Calculated properties

1. Ge2SSe, two-dimensional structure: GGA-PBEsol E_vac − E_CBM 3.4 eV
2. GeSiO4 (Cmmm), neutral point defect V_O (next to 2 Ge and 1 Si), 24-atom supercell, referenced to the pure elements: GGA-PBEsol E_form 4.7 eV
3. Cd2HgZn2SeS4 (Cm): PET-OMAD-S (machine-learned potential) heat of formation -0.6 eV atom⁻¹
4. BiSbTe4 (C2/m): GGA-PBEsol closest atom–atom distance 3.044 Å
5. hexagonal Pd2Ge, (10-10)-oriented surface, t_film = 11.5 Å: rev-vdW-DF2 DOS near EF (about ±0.2 eV) 0.281 states/eV per atom
6. H5As3O10 (P-1), two-dimensional structure, N = 2 layers: PBEsol+D3(BJ) E_vac − E_VBM 7.0 eV
7. BaSrTiSnO6 (Pmmm): GGA-PBE heat of formation -2.6 eV atom⁻¹
8. SrH2 (Fm-3m), (110) surface, 8.3 Å film: MS2 γ_surf 0.5 J m-2
9. TiVGe2Si2 (F222), (110)-oriented surface, t_film = 4.2 Å: GGA-PBE electron work function 4.5 eV
10. ThCr2Si2-type BaCu2S2, (100)-oriented surface, t_film = 3.9 Å: rev-vdW-DF2 E_vac − E_CBM 2.3 eV
11. Zn6S4SeTe (P3m1), neutral point defect V_Zn (site 3 of 6), 36-atom supercell, referenced to the pure elements: GGA-PBE (remark: doubtful: it includes the strain energy of another functional's geometry) E_form 2.5 eV
12. Sr4HfZr3O12 (P4/m): LDA (remark: doubtful: it includes the strain energy of another functional's geometry) energy relative to the composition-weighted average of SrHfO3 and SrZrO3 in their I4/mcm forms -0.042 meV/atom
13. M'-YTaO4 (P2/c), neutral Y-on-Ta antisite, 24-atom cell: mBJ net spin magnetization integrated over the cell 2 μ_B, maximum local spin moment 0.707 μ_B
14. NaCl-type ScC: r²SCAN heat of formation -0.3 eV atom⁻¹
15. Na2CdCl4 (Pbam): BLYP computed energy gap 3.5 eV
16. TiCuSb (P6_3/mmc), point defect Nb_Ti, site fraction 1/12: GGA-PBE DOS near EF (about ±0.4 eV) 0.958 states/eV per atom